Simulation summary

crystal  method  remark  result
Ag3Sn (001)/BaSb2O6 (11-20)  r2SCAN+rVV10  this method failed a lab check: work of separation  work per unit area to separate the interface into two free surfaces 1.07 J m-2
GaAs (110)/MgSiAs2 (101)  r2SCAN+rVV10  -  work per unit area to separate the interface into two free surfaces 0.87 J m-2; shortest nearest-neighbor distance across the interface 2.37 Å; interface dipole (ID) 0.05 eV